{"formula": "monoclinic Ac4TeSeS4", "sg": "P21/m, No. 11", "xc": "r²SCAN+rVV10", "bulk modulus [GPa]": 64}